[hybrid DFT (HSE06)] orthorhombic GeS2 in Fdd2, (111) surface, ending in S over Ge and S, from the bulk band edges: electron affinity (EA) = 3.67 eV